DFT (r2SCAN) predicts that a neutral C interstitial in TiRuO3 (R-3) (40-atom cell) has a maximum displacement of a host atom from its unrelaxed position of 0.799 angstrom.
DFT (r2SCAN) predicts that the (10-10) surface of hexagonal Sr3RhIn3Sn2 (P-62m) (6.7-Å-thick slab) has an average DOS within approximately ±0.2 eV of the Fermi level of 1.090 states/eV per atom.